Relaxed structures from a DFT study of C at the Σ11 (113)[1-10] symmetric tilt grain boundary in fcc Ag

They can include metastable forms and reference structures, such as a clean host or a free molecule. Learned potentials proposed many of the starting structures, and made any amorphous part.

A periodic cell (Ag108C), relaxed in r2SCAN:
109
Lattice="12.3151 0 0 0 12.3151 0 0 0 12.3151" pbc="T T T"
Ag 2.043 4.226 2.048
Ag 12.3 10.244 2.05
C 2.051 2.054 2.052
Ag 4.225 2.055 2.054
Ag 8.208 2.054 2.052
Ag 12.192 2.052 2.05
Ag 6.183 4.119 2.052
Ag 10.237 4.118 2.05
Ag 4.116 6.179 2.054
Ag 8.209 6.166 2.051
Ag 12.297 6.188 2.05
Ag 2.051 8.211 2.052
Ag 6.163 8.209 2.054
Ag 10.253 8.213 2.051
Ag 4.119 10.235 2.054
Ag 8.207 10.256 2.053
Ag 2.058 12.196 2.057
Ag 6.18 12.305 2.054
Ag 10.234 12.304 2.052
Ag 6.185 2.055 4.122
Ag 10.239 2.054 4.121
Ag 4.12 4.119 4.121
Ag 8.211 4.114 4.115
Ag 12.294 4.122 4.122
Ag 2.049 6.18 4.121
Ag 6.163 6.16 4.111
Ag 10.257 6.164 4.111
Ag 4.113 8.207 4.116
Ag 8.209 8.211 4.109
Ag 12.304 8.214 4.115
Ag 2.053 10.238 4.123
Ag 6.16 10.26 4.112
Ag 10.256 10.261 4.112
Ag 4.12 12.302 4.121
Ag 8.21 12.309 4.115
Ag 12.298 12.302 4.123
Ag 2.044 2.058 4.228
Ag 6.16 -0.001 6.161
Ag 10.258 0 6.164
Ag 4.117 2.057 6.178
Ag 8.211 2.054 6.167
Ag 12.297 2.055 6.187
Ag 2.049 4.119 6.186
Ag 6.162 4.107 6.161
Ag 10.257 4.108 6.165
Ag 4.108 6.159 6.163
Ag 8.21 6.16 6.163
Ag 12.308 6.162 6.165
Ag 2.051 8.211 6.167
Ag 6.161 8.209 6.161
Ag 10.257 8.212 6.165
Ag 4.109 10.259 6.161
Ag 8.208 10.262 6.162
Ag 12.31 10.26 6.165
Ag 2.05 12.305 6.182
Ag 8.208 -0.001 8.209
Ag 2.051 2.054 8.21
Ag 6.164 2.054 8.207
Ag 10.252 2.053 8.212
Ag 4.113 4.114 8.208
Ag 8.208 4.108 8.21
Ag 12.302 4.114 8.216
Ag 2.05 6.166 8.211
Ag 6.161 6.159 8.21
Ag 10.257 6.161 8.212
Ag 4.107 8.21 8.207
Ag 8.208 8.211 8.21
Ag 12.31 8.212 8.212
Ag 2.052 10.257 8.209
Ag 6.16 10.261 8.207
Ag 10.256 10.264 8.21
Ag 4.114 12.308 8.203
Ag 12.304 12.309 8.211
Ag 4.119 2.052 10.232
Ag 12.3 2.051 10.241
Ag 2.051 4.117 10.237
Ag 2.053 12.304 10.233
Ag 6.159 -0.001 10.254
Ag 10.255 0 10.258
Ag 8.206 2.054 10.253
Ag 6.158 4.107 10.255
Ag 10.257 4.108 10.259
Ag 4.106 6.162 10.255
Ag 8.208 6.16 10.257
Ag 12.308 6.163 10.258
Ag 2.051 8.212 10.253
Ag 6.159 8.21 10.255
Ag 10.255 8.213 10.258
Ag 4.108 10.261 10.255
Ag 8.207 10.263 10.256
Ag 12.308 10.263 10.257
Ag 2.057 2.049 12.191
Ag 6.177 2.053 12.299
Ag 10.232 2.053 12.297
Ag 4.118 4.12 12.296
Ag 8.207 4.114 12.304
Ag 12.297 4.12 12.298
Ag 2.048 6.185 12.296
Ag 6.16 6.161 12.307
Ag 10.256 6.162 12.307
Ag 4.113 8.208 12.304
Ag 8.208 8.212 12.311
Ag 12.304 8.216 12.303
Ag 2.052 10.242 12.299
Ag 6.16 10.259 12.308
Ag 10.254 10.263 12.309
Ag 4.122 12.301 12.298
Ag 8.205 12.309 12.304
Ag 12.297 12.304 12.299

A periodic cell (Ag107C), relaxed in r2SCAN:
108
Lattice="12.3151 0 0 0 12.3151 0 0 0 12.3151" pbc="T T T"
C 8.212 1.922 0.004
Ag 2.05 2.034 0.002
Ag 6.072 1.994 0.002
Ag 10.348 1.998 0.005
Ag 0.013 4.091 0.002
Ag 4.091 4.089 0.002
Ag 8.202 4.155 -0.001
Ag 2.051 6.149 0.002
Ag 6.15 6.162 0.001
Ag 10.262 6.154 0.003
Ag 4.104 8.202 0.001
Ag 8.208 8.215 0.002
Ag 12.311 8.2 0.002
Ag 2.05 10.244 0.003
Ag 6.178 10.28 0.002
Ag 10.239 10.277 0.004
Ag 0.015 12.289 0.004
Ag 4.084 12.289 0.002
Ag 10.256 8.21 2.05
Ag 8.208 10.277 2.035
Ag 10.253 12.294 2.047
Ag 0.019 2.036 2.065
Ag 4.088 2.037 2.064
Ag 8.201 2.001 2.142
Ag 2.052 4.101 2.06
Ag 6.144 4.095 2.065
Ag 10.27 4.092 2.063
Ag 12.31 6.148 2.055
Ag 4.106 6.151 2.056
Ag 8.207 6.156 2.06
Ag 2.049 8.201 2.055
Ag 6.16 8.213 2.05
Ag 4.111 10.253 2.054
Ag 12.305 10.253 2.054
Ag 2.052 12.293 2.063
Ag 6.161 12.291 2.051
Ag 2.051 2.04 4.113
Ag 6.147 2.036 4.129
Ag 10.266 2.037 4.122
Ag -0.001 4.092 4.107
Ag 4.102 4.093 4.111
Ag 8.206 4.091 4.123
Ag 2.05 6.147 4.109
Ag 6.156 6.149 4.106
Ag 10.259 6.148 4.105
Ag 4.105 8.2 4.106
Ag 8.208 8.201 4.108
Ag 12.31 8.199 4.104
Ag 2.05 10.248 4.107
Ag 6.159 10.253 4.102
Ag 10.257 10.253 4.099
Ag 0 12.3 4.109
Ag 4.101 12.302 4.112
Ag 8.207 12.291 4.124
Ag 0.002 2.04 6.158
Ag 4.097 2.039 6.161
Ag 8.208 2.034 6.161
Ag 2.05 4.096 6.161
Ag 6.149 4.101 6.164
Ag 10.265 4.101 6.159
Ag 4.103 6.149 6.162
Ag 8.207 6.149 6.161
Ag 12.312 6.146 6.16
Ag 2.049 8.198 6.16
Ag 6.155 8.202 6.16
Ag 10.26 8.2 6.159
Ag 4.103 10.248 6.159
Ag 8.208 10.245 6.159
Ag 12.311 10.247 6.159
Ag 2.05 12.299 6.16
Ag 6.147 12.293 6.162
Ag 10.268 12.294 6.155
Ag 2.048 2.04 8.207
Ag 6.149 2.034 8.197
Ag 10.268 2.035 8.193
Ag 4.102 4.094 8.212
Ag 8.207 4.09 8.201
Ag 12.311 4.092 8.211
Ag 2.049 6.148 8.211
Ag 10.258 6.149 8.215
Ag 6.156 6.151 8.216
Ag 4.104 8.201 8.215
Ag 8.207 8.202 8.213
Ag 12.31 8.2 8.214
Ag 2.049 10.248 8.211
Ag 6.158 10.255 8.22
Ag 10.257 10.254 8.219
Ag -0.001 12.301 8.208
Ag 4.098 12.301 8.209
Ag 8.21 12.288 8.193
Ag 8.21 1.991 10.179
Ag 0.012 2.035 10.256
Ag 4.084 2.035 10.255
Ag 2.049 4.1 10.258
Ag 6.146 4.093 10.255
Ag 10.267 4.092 10.256
Ag 4.105 6.15 10.264
Ag 12.309 6.149 10.264
Ag 8.206 6.158 10.258
Ag 2.049 8.201 10.265
Ag 6.159 8.215 10.27
Ag 10.254 8.21 10.269
Ag 4.108 10.255 10.267
Ag 8.207 10.28 10.288
Ag 12.304 10.253 10.266
Ag 2.048 12.294 10.257
Ag 6.158 12.291 10.269
Ag 10.256 12.291 10.271

A periodic cell (Ag110C), relaxed in r2SCAN with the first 15 atoms held:
111
Lattice="7.2568 4.8136 0 -7.2568 4.8136 0 0 0 27.5464" pbc="T T T"
Ag -2.177 2.419 0
Ag 0.725 2.419 0
Ag 3.628 2.42 0
Ag -0.726 7.233 0
Ag 2.177 7.233 0
Ag -5.08 5.034 1.37
Ag -2.177 5.034 1.37
Ag 0.726 5.034 1.37
Ag 3.628 5.034 1.37
Ag 6.531 5.034 1.37
Ag -5.08 5.034 26.176
Ag -2.177 5.034 26.176
Ag 0.726 5.034 26.176
Ag 3.628 5.034 26.176
Ag 6.531 5.034 26.176
Ag -3.626 2.834 2.515
Ag -0.723 2.834 2.517
Ag 2.178 2.835 2.516
Ag -2.178 7.648 2.517
Ag 0.725 7.648 2.515
Ag 0.729 0.652 3.811
Ag -3.63 5.466 3.811
Ag -0.724 5.465 3.813
Ag 2.178 5.467 3.809
Ag 5.08 5.465 3.813
Ag -2.177 3.271 5.007
Ag 0.727 3.269 5.008
Ag 3.629 3.269 5.008
Ag -0.723 8.084 5.007
Ag 2.178 8.082 5.008
Ag -0.723 1.089 6.266
Ag -5.078 5.904 6.271
Ag -2.177 5.902 6.266
Ag 0.728 5.9 6.269
Ag 3.629 5.9 6.269
Ag -3.627 3.713 7.477
Ag -0.725 3.711 7.477
Ag 2.179 3.71 7.474
Ag 5.082 3.711 7.477
Ag 0.727 8.527 7.477
Ag -2.179 1.528 8.732
Ag 0.724 1.528 8.743
Ag -3.623 6.341 8.743
Ag -0.721 6.342 8.732
Ag 2.179 6.341 8.739
Ag -5.078 4.141 9.937
Ag -2.172 4.148 9.943
Ag 0.728 4.144 9.937
Ag 3.629 4.144 9.937
Ag -0.727 8.961 9.943
Ag -0.743 1.968 11.225
Ag 2.179 1.983 11.207
Ag -2.156 6.782 11.225
Ag 0.727 6.771 11.233
Ag 3.63 6.771 11.233
Ag -6.564 4.563 12.368
Ag -3.591 4.563 12.368
Ag -0.714 4.568 12.399
Ag 2.179 4.584 12.39
Ag 5.072 4.568 12.399
Ag -2.178 2.36 13.777
Ag 0.689 2.431 13.774
C -5.08 5.533 13.784
Ag 2.179 7.122 13.776
Ag -3.589 7.244 13.774
Ag -0.721 7.174 13.777
Ag -6.567 4.556 15.185
Ag -3.59 4.556 15.185
Ag -0.715 4.568 15.151
Ag 2.178 4.58 15.156
Ag 5.071 4.568 15.151
Ag -0.742 1.966 16.323
Ag 2.178 1.978 16.343
Ag -2.158 6.78 16.323
Ag 0.728 6.766 16.319
Ag 3.629 6.766 16.318
Ag -5.079 4.136 17.614
Ag -2.172 4.144 17.607
Ag 0.728 4.141 17.611
Ag 3.629 4.141 17.611
Ag -0.728 8.958 17.607
Ag -2.179 1.524 18.816
Ag 0.723 1.523 18.807
Ag -3.624 6.337 18.806
Ag -0.722 6.338 18.816
Ag 2.178 6.338 18.812
Ag -3.627 3.709 20.072
Ag -0.725 3.709 20.071
Ag 2.178 3.708 20.072
Ag 5.081 3.709 20.071
Ag 0.726 8.523 20.072
Ag -0.723 1.086 21.283
Ag -5.079 5.901 21.277
Ag -2.178 5.899 21.283
Ag 0.727 5.897 21.279
Ag 3.629 5.897 21.279
Ag -2.178 3.267 22.54
Ag 0.727 3.267 22.54
Ag 3.628 3.267 22.54
Ag -0.723 8.081 22.54
Ag 2.178 8.08 22.541
Ag 0.729 0.65 23.736
Ag -3.631 5.464 23.736
Ag -0.725 5.465 23.735
Ag 2.177 5.466 23.736
Ag 5.08 5.465 23.735
Ag -3.627 2.833 25.031
Ag -0.723 2.831 25.029
Ag 2.177 2.835 25.031
Ag -2.178 7.645 25.029
Ag 0.725 7.647 25.031

A periodic cell (Ag110C), relaxed in r2SCAN with the first 15 atoms held:
111
Lattice="7.2568 4.8136 0 -7.2568 4.8136 0 0 0 27.5464" pbc="T T T"
Ag -2.177 2.419 0
Ag 0.725 2.419 0
Ag 3.628 2.42 0
Ag -0.726 7.233 0
Ag 2.177 7.233 0
Ag -5.08 5.034 1.37
Ag -2.177 5.034 1.37
Ag 0.726 5.034 1.37
Ag 3.628 5.034 1.37
Ag 6.531 5.034 1.37
Ag -5.08 5.034 26.176
Ag -2.177 5.034 26.176
Ag 0.726 5.034 26.176
Ag 3.628 5.034 26.176
Ag 6.531 5.034 26.176
Ag -3.628 2.835 2.516
Ag -0.726 2.834 2.517
Ag 2.176 2.834 2.515
Ag -2.175 7.648 2.515
Ag 0.728 7.647 2.517
Ag 0.727 0.649 3.813
Ag -3.627 5.465 3.808
Ag -0.725 5.463 3.813
Ag 2.181 5.464 3.811
Ag 5.078 5.464 3.811
Ag -2.175 3.267 5.007
Ag 0.729 3.268 5.007
Ag 3.63 3.266 5.008
Ag -0.725 8.082 5.007
Ag 2.179 8.08 5.007
Ag -0.725 1.085 6.266
Ag -5.077 5.896 6.269
Ag -2.176 5.896 6.269
Ag 0.729 5.899 6.266
Ag 3.631 5.9 6.271
Ag -3.626 3.706 7.474
Ag -0.722 3.707 7.477
Ag 2.179 3.709 7.477
Ag 5.082 3.709 7.477
Ag 0.727 8.521 7.477
Ag -2.171 1.523 8.743
Ag 0.732 1.523 8.732
Ag -3.625 6.337 8.739
Ag -0.726 6.337 8.732
Ag 2.177 6.337 8.743
Ag -5.076 4.139 9.937
Ag -2.175 4.139 9.937
Ag 0.726 4.143 9.943
Ag 3.632 4.136 9.937
Ag -0.72 8.957 9.943
Ag -0.703 1.963 11.225
Ag 2.18 1.952 11.233
Ag -2.174 6.766 11.233
Ag 0.71 6.777 11.225
Ag 3.632 6.792 11.207
Ag -6.518 4.563 12.399
Ag -3.625 4.578 12.389
Ag -0.731 4.563 12.398
Ag 2.146 4.558 12.368
Ag 5.118 4.557 12.368
Ag -2.134 2.425 13.773
Ag 0.733 2.355 13.776
C 3.632 5.534 13.783
Ag -3.625 7.115 13.776
Ag -0.725 7.168 13.777
Ag 2.142 7.239 13.773
Ag 2.144 4.55 15.184
Ag 5.119 4.55 15.184
Ag -6.519 4.563 15.151
Ag -3.625 4.574 15.156
Ag -0.732 4.563 15.151
Ag 2.181 1.947 16.318
Ag -0.705 1.961 16.323
Ag -2.175 6.76 16.318
Ag 0.712 6.774 16.323
Ag 3.632 6.786 16.342
Ag -5.076 4.136 17.61
Ag -2.175 4.136 17.61
Ag 0.726 4.139 17.607
Ag 3.632 4.131 17.614
Ag -0.719 8.953 17.607
Ag -2.171 1.518 18.806
Ag 0.731 1.519 18.816
Ag -3.626 6.333 18.812
Ag -0.726 6.332 18.816
Ag 2.176 6.332 18.806
Ag -3.626 3.703 20.072
Ag -0.723 3.704 20.071
Ag 2.179 3.705 20.071
Ag 5.082 3.705 20.071
Ag 0.728 8.518 20.071
Ag -0.725 1.082 21.282
Ag -5.077 5.893 21.279
Ag -2.175 5.893 21.279
Ag 0.73 5.895 21.282
Ag 3.63 5.897 21.277
Ag -2.176 3.264 22.539
Ag 0.729 3.264 22.54
Ag 3.63 3.263 22.541
Ag -0.726 8.078 22.54
Ag 2.179 8.077 22.54
Ag 0.728 0.649 23.735
Ag -3.627 5.463 23.736
Ag -0.725 5.463 23.735
Ag 2.181 5.462 23.736
Ag 5.078 5.462 23.736
Ag -3.628 2.834 25.031
Ag -0.727 2.83 25.029
Ag 2.177 2.832 25.031
Ag -2.176 7.646 25.031
Ag 0.728 7.644 25.029

A periodic cell (Ag110C), relaxed in r2SCAN with the first 15 atoms held:
111
Lattice="7.2568 4.8136 0 -7.2568 4.8136 0 0 0 27.5464" pbc="T T T"
Ag -2.177 2.419 0
Ag 0.725 2.419 0
Ag 3.628 2.42 0
Ag -0.726 7.233 0
Ag 2.177 7.233 0
Ag -5.08 5.034 1.37
Ag -2.177 5.034 1.37
Ag 0.726 5.034 1.37
Ag 3.628 5.034 1.37
Ag 6.531 5.034 1.37
Ag -5.08 5.034 26.176
Ag -2.177 5.034 26.176
Ag 0.726 5.034 26.176
Ag 3.628 5.034 26.176
Ag 6.531 5.034 26.176
Ag -3.628 2.831 2.516
Ag -0.723 2.833 2.513
Ag 2.176 2.832 2.513
Ag -2.176 7.644 2.516
Ag 0.726 7.644 2.515
Ag 0.727 0.648 3.805
Ag -3.628 5.461 3.804
Ag -0.723 5.46 3.808
Ag 2.177 5.46 3.808
Ag 5.081 5.461 3.804
Ag -2.174 3.262 4.999
Ag 0.727 3.263 5.002
Ag 3.628 3.262 4.999
Ag -0.723 8.075 5
Ag 2.177 8.075 5
Ag -0.725 1.076 6.258
Ag -5.077 5.89 6.258
Ag -2.175 5.892 6.259
Ag 0.727 5.89 6.266
Ag 3.63 5.892 6.259
Ag -3.628 3.696 7.466
Ag -0.725 3.699 7.47
Ag 2.181 3.699 7.47
Ag 5.083 3.696 7.466
Ag 0.728 8.509 7.473
Ag -2.176 1.514 8.723
Ag 0.728 1.512 8.712
Ag -3.624 6.328 8.723
Ag -0.725 6.324 8.73
Ag 2.181 6.324 8.73
Ag -5.075 4.129 9.922
Ag -2.181 4.131 9.924
Ag 0.728 4.124 9.924
Ag 3.638 4.131 9.924
Ag -0.725 8.943 9.922
Ag -0.732 1.939 11.199
Ag 2.188 1.939 11.199
Ag -2.17 6.769 11.215
Ag 0.728 6.759 11.216
Ag 3.627 6.77 11.215
Ag -0.725 4.563 12.348
Ag 2.182 4.563 12.348
Ag -6.528 4.552 12.364
Ag -3.617 4.572 12.38
Ag 5.074 4.572 12.38
Ag 0.729 2.301 13.637
Ag -2.205 2.353 13.741
Ag -3.594 7.166 13.741
Ag -0.719 7.209 13.74
Ag 2.176 7.209 13.739
Ag -6.528 4.563 15.135
Ag -3.663 4.571 15.133
Ag 5.12 4.571 15.133
Ag -0.86 4.666 15.091
Ag 2.317 4.666 15.091
C 0.728 3.276 15.582
Ag -2.172 6.808 16.318
Ag 0.729 6.799 16.293
Ag 3.63 6.808 16.318
Ag -0.797 1.918 16.354
Ag 2.254 1.918 16.353
Ag -5.081 4.149 17.62
Ag -2.196 4.178 17.619
Ag 0.729 4.204 17.63
Ag 3.653 4.178 17.619
Ag -0.719 8.962 17.62
Ag -2.186 1.546 18.833
Ag 0.728 1.538 18.834
Ag -3.614 6.36 18.833
Ag -0.721 6.366 18.825
Ag 2.177 6.366 18.825
Ag -3.624 3.73 20.09
Ag -0.725 3.733 20.077
Ag 2.181 3.733 20.077
Ag 5.08 3.73 20.09
Ag 0.728 8.551 20.086
Ag -0.725 1.109 21.292
Ag -5.077 5.922 21.292
Ag -2.172 5.92 21.299
Ag 0.728 5.919 21.29
Ag 3.627 5.92 21.299
Ag 0.727 3.283 22.549
Ag -0.723 8.095 22.549
Ag 2.177 8.095 22.549
Ag -2.173 3.284 22.553
Ag 3.628 3.284 22.553
Ag 0.727 0.66 23.742
Ag -3.63 5.473 23.741
Ag -0.723 5.472 23.741
Ag 2.177 5.472 23.741
Ag 5.083 5.473 23.741
Ag -3.628 2.837 25.031
Ag -0.723 2.836 25.034
Ag 2.176 2.836 25.034
Ag -2.176 7.651 25.031
Ag 0.726 7.653 25.033

A periodic cell (Ag110C), relaxed in r2SCAN with the first 15 atoms held:
111
Lattice="7.2568 4.8136 0 -7.2568 4.8136 0 0 0 27.5464" pbc="T T T"
Ag -2.177 2.419 0
Ag 0.725 2.419 0
Ag 3.628 2.42 0
Ag -0.726 7.233 0
Ag 2.177 7.233 0
Ag -5.08 5.034 1.37
Ag -2.177 5.034 1.37
Ag 0.726 5.034 1.37
Ag 3.628 5.034 1.37
Ag 6.531 5.034 1.37
Ag -5.08 5.034 26.176
Ag -2.177 5.034 26.176
Ag 0.726 5.034 26.176
Ag 3.628 5.034 26.176
Ag 6.531 5.034 26.176
Ag -3.631 2.839 2.511
Ag -0.724 2.838 2.513
Ag 2.176 2.838 2.513
Ag -2.174 7.653 2.511
Ag 0.726 7.653 2.513
Ag 0.726 0.664 3.801
Ag -3.626 5.48 3.796
Ag -0.723 5.477 3.804
Ag 2.175 5.477 3.804
Ag 5.078 5.48 3.796
Ag -2.177 3.29 4.984
Ag 0.726 3.286 4.995
Ag 3.63 3.29 4.984
Ag -0.727 8.103 4.995
Ag 2.179 8.103 4.995
Ag -0.736 1.109 6.244
Ag -5.068 5.922 6.244
Ag -2.179 5.925 6.249
Ag 3.632 5.925 6.249
Ag 0.726 5.93 6.254
Ag -3.611 3.726 7.459
Ag -0.727 3.742 7.454
Ag 2.18 3.742 7.454
Ag 5.064 3.726 7.46
Ag 0.726 8.534 7.457
Ag 0.726 1.607 8.647
Ag -2.196 1.551 8.74
Ag -0.726 6.337 8.731
Ag 2.179 6.337 8.731
Ag -3.608 6.365 8.74
Ag -4.997 4.092 9.918
Ag -0.806 8.906 9.918
Ag -2.157 4.158 9.957
Ag 0.727 4.167 9.965
Ag 3.61 4.158 9.957
C 0.727 0.671 10.606
Ag -0.812 2.019 11.343
Ag 2.266 2.019 11.344
Ag -2.158 6.764 11.273
Ag 0.727 6.756 11.262
Ag 3.612 6.764 11.273
Ag -3.595 4.551 12.443
Ag 5.049 4.551 12.444
Ag -6.53 4.492 12.536
Ag -0.719 4.594 12.452
Ag 2.173 4.594 12.452
Ag -2.196 2.367 13.838
Ag -3.607 7.18 13.838
Ag -0.719 7.168 13.838
Ag 2.173 7.168 13.838
Ag 0.727 2.382 13.854
Ag -6.53 4.551 15.236
Ag -3.64 4.57 15.191
Ag -0.733 4.556 15.194
Ag 2.186 4.556 15.195
Ag 5.093 4.57 15.191
Ag -2.175 6.762 16.349
Ag 3.629 6.762 16.349
Ag -0.727 1.948 16.351
Ag 2.18 1.948 16.351
Ag 0.727 6.746 16.356
Ag -2.181 4.133 17.632
Ag 0.727 4.132 17.632
Ag 3.634 4.133 17.632
Ag -5.077 4.129 17.65
Ag -0.727 8.942 17.651
Ag -2.175 1.516 18.831
Ag 0.727 1.517 18.828
Ag -3.629 6.329 18.831
Ag -0.727 6.326 18.829
Ag 2.18 6.326 18.829
Ag -3.626 3.698 20.092
Ag -0.723 3.7 20.084
Ag 2.176 3.7 20.084
Ag 5.079 3.698 20.092
Ag 0.726 8.51 20.094
Ag -0.722 1.079 21.294
Ag -5.082 5.892 21.294
Ag -2.176 5.893 21.295
Ag 0.726 5.893 21.293
Ag 3.628 5.893 21.295
Ag -2.173 3.262 22.554
Ag 0.726 3.263 22.551
Ag 3.625 3.262 22.554
Ag -0.725 8.077 22.557
Ag 2.177 8.077 22.557
Ag 0.726 0.649 23.746
Ag -3.629 5.461 23.742
Ag -0.725 5.461 23.743
Ag 2.177 5.461 23.743
Ag 5.081 5.461 23.742
Ag -3.627 2.832 25.036
Ag -0.723 2.832 25.037
Ag 2.175 2.832 25.037
Ag -2.178 7.646 25.036
Ag 0.726 7.647 25.039

A periodic cell (Ag110C), relaxed in r2SCAN with the first 15 atoms held:
111
Lattice="7.2568 4.8136 0 -7.2568 4.8136 0 0 0 27.5464" pbc="T T T"
Ag -2.177 2.419 0
Ag 0.725 2.419 0
Ag 3.628 2.42 0
Ag -0.726 7.233 0
Ag 2.177 7.233 0
Ag -5.08 5.034 1.37
Ag -2.177 5.034 1.37
Ag 0.726 5.034 1.37
Ag 3.628 5.034 1.37
Ag 6.531 5.034 1.37
Ag -5.08 5.034 26.176
Ag -2.177 5.034 26.176
Ag 0.726 5.034 26.176
Ag 3.628 5.034 26.176
Ag 6.531 5.034 26.176
Ag -3.632 2.84 2.513
Ag -0.727 2.842 2.505
Ag 2.176 2.842 2.509
Ag -2.177 7.656 2.505
Ag 0.728 7.654 2.513
Ag 0.723 0.672 3.801
Ag -3.628 5.486 3.801
Ag -0.725 5.486 3.793
Ag 2.176 5.483 3.804
Ag 5.077 5.486 3.793
Ag -2.177 3.295 4.989
Ag 0.716 3.294 4.99
Ag 3.634 3.293 4.99
Ag -0.729 8.108 4.989
Ag 2.175 8.113 4.997
Ag -0.745 1.109 6.245
Ag -5.082 5.916 6.246
Ag -2.162 5.923 6.245
Ag 0.723 5.936 6.248
Ag 3.627 5.936 6.248
Ag 2.175 3.789 7.41
Ag -3.631 3.717 7.477
Ag -0.75 3.743 7.48
Ag 5.099 3.743 7.48
Ag 0.724 8.53 7.477
Ag 0.629 1.475 8.713
Ag -3.537 6.29 8.713
Ag -2.196 1.556 8.757
Ag -0.713 6.369 8.757
Ag 2.174 6.377 8.765
C 2.173 2.837 9.387
Ag -5.083 4.141 9.986
Ag -2.196 4.143 9.991
Ag 0.634 4.225 10.027
Ag 3.714 4.225 10.027
Ag -0.713 8.956 9.991
Ag -0.748 1.955 11.301
Ag -2.162 6.768 11.301
Ag 0.721 6.791 11.303
Ag 3.626 6.791 11.303
Ag 2.174 1.922 11.383
Ag -6.534 4.563 12.468
Ag -3.633 4.563 12.468
Ag -0.75 4.575 12.472
Ag 2.174 4.59 12.47
Ag 5.097 4.575 12.472
Ag -2.179 2.368 13.836
Ag 0.715 2.368 13.837
Ag -3.625 7.182 13.837
Ag -0.731 7.181 13.836
Ag 2.174 7.177 13.829
Ag -6.539 4.568 15.203
Ag -3.627 4.568 15.203
Ag -0.725 4.57 15.205
Ag 2.174 4.564 15.199
Ag 5.072 4.57 15.205
Ag 0.724 6.773 16.343
Ag 3.623 6.773 16.343
Ag -0.729 1.956 16.35
Ag 2.174 1.954 16.351
Ag -2.18 6.769 16.35
Ag -5.083 4.144 17.633
Ag -2.178 4.14 17.638
Ag 0.725 4.142 17.636
Ag 3.623 4.142 17.636
Ag -0.73 8.954 17.638
Ag -2.183 1.524 18.828
Ag 0.724 1.525 18.829
Ag -3.632 6.338 18.829
Ag -0.725 6.338 18.828
Ag 2.174 6.339 18.821
Ag -3.632 3.709 20.087
Ag -0.726 3.708 20.089
Ag 2.175 3.707 20.087
Ag 5.075 3.708 20.089
Ag 0.725 8.523 20.087
Ag -0.727 1.087 21.293
Ag -5.082 5.901 21.295
Ag -2.179 5.9 21.293
Ag 0.726 5.899 21.291
Ag 3.624 5.899 21.291
Ag -2.179 3.27 22.549
Ag -0.727 8.083 22.549
Ag 0.726 3.269 22.554
Ag 3.625 3.269 22.554
Ag 2.175 8.082 22.552
Ag 0.725 0.653 23.744
Ag -3.63 5.467 23.744
Ag -0.726 5.466 23.743
Ag 2.176 5.464 23.744
Ag 5.078 5.466 23.743
Ag -3.629 2.834 25.033
Ag -0.727 2.834 25.033
Ag 2.176 2.834 25.038
Ag -2.177 7.647 25.033
Ag 0.724 7.647 25.033

A periodic cell (Ag110C), relaxed in r2SCAN with the first 15 atoms held:
111
Lattice="7.2568 4.8136 0 -7.2568 4.8136 0 0 0 27.5464" pbc="T T T"
Ag -2.177 2.419 0
Ag 0.725 2.419 0
Ag 3.628 2.42 0
Ag -0.726 7.233 0
Ag 2.177 7.233 0
Ag -5.08 5.034 1.37
Ag -2.177 5.034 1.37
Ag 0.726 5.034 1.37
Ag 3.628 5.034 1.37
Ag 6.531 5.034 1.37
Ag -5.08 5.034 26.176
Ag -2.177 5.034 26.176
Ag 0.726 5.034 26.176
Ag 3.628 5.034 26.176
Ag 6.531 5.034 26.176
Ag -3.626 2.842 2.512
Ag -0.723 2.842 2.51
Ag 2.179 2.842 2.512
Ag -2.175 7.656 2.51
Ag 0.728 7.655 2.512
Ag 0.73 0.67 3.804
Ag -3.626 5.484 3.804
Ag -0.724 5.486 3.803
Ag 2.181 5.488 3.805
Ag 5.085 5.486 3.803
Ag -2.173 3.297 4.997
Ag 0.732 3.299 4.99
Ag 3.633 3.299 4.99
Ag -0.719 8.11 4.996
Ag 2.182 8.115 4.999
Ag -0.71 1.126 6.252
Ag -5.073 5.946 6.256
Ag -2.179 5.94 6.253
Ag 0.731 5.941 6.251
Ag 3.636 5.941 6.251
Ag 5.086 3.757 7.449
Ag -3.624 3.765 7.465
Ag -0.715 3.757 7.45
Ag 2.185 3.76 7.455
Ag 0.738 8.578 7.465
Ag -2.159 1.589 8.694
Ag 0.746 1.594 8.742
Ag -3.631 6.408 8.743
Ag -0.725 6.403 8.695
Ag 2.186 6.402 8.715
Ag -2.15 4.219 9.906
Ag 0.726 4.204 9.902
Ag 3.651 4.204 9.901
Ag -5.07 4.25 9.93
Ag -0.731 9.031 9.906
Ag 0.702 6.888 11.145
Ag 3.672 6.893 11.14
Ag -0.733 1.997 11.204
Ag -2.152 6.81 11.207
Ag 2.185 2.041 11.32
Ag 2.199 4.877 12.234
Ag -6.529 4.578 12.397
Ag -3.604 4.58 12.398
Ag -0.731 4.596 12.386
Ag 5.116 4.599 12.386
C 2.163 3.092 13.314
Ag -2.316 2.336 13.769
Ag -0.598 7.149 13.768
Ag 2.173 7.237 13.771
Ag 0.388 2.164 13.876
Ag -3.306 6.99 13.871
Ag 2.163 4.509 15.056
Ag -6.539 4.485 15.209
Ag -3.644 4.491 15.207
Ag -0.789 4.536 15.155
Ag 5.118 4.538 15.156
Ag 2.167 1.899 16.318
Ag 0.743 6.689 16.329
Ag 3.591 6.692 16.328
Ag -0.787 1.911 16.39
Ag -2.136 6.726 16.387
Ag -5.089 4.101 17.638
Ag -2.19 4.098 17.643
Ag 0.723 4.097 17.579
Ag 3.611 4.098 17.578
Ag -0.732 8.911 17.644
Ag -2.203 1.483 18.839
Ag 0.72 1.495 18.817
Ag -3.64 6.309 18.816
Ag -0.717 6.297 18.838
Ag 2.168 6.297 18.823
Ag -3.639 3.675 20.089
Ag -0.724 3.676 20.075
Ag 2.17 3.681 20.063
Ag 5.063 3.676 20.075
Ag 0.722 8.489 20.089
Ag -0.729 1.059 21.284
Ag -5.086 5.876 21.286
Ag -2.186 5.873 21.284
Ag 0.723 5.87 21.294
Ag 3.619 5.87 21.294
Ag -2.179 3.248 22.544
Ag 0.724 3.247 22.544
Ag 3.62 3.247 22.544
Ag -0.733 8.061 22.544
Ag 2.172 8.065 22.553
Ag 0.722 0.637 23.739
Ag -3.631 5.45 23.739
Ag -0.729 5.449 23.741
Ag 5.076 5.449 23.741
Ag 2.174 5.451 23.744
Ag -3.629 2.828 25.034
Ag -0.726 2.829 25.032
Ag 2.175 2.827 25.032
Ag -2.181 7.642 25.032
Ag 0.722 7.642 25.034
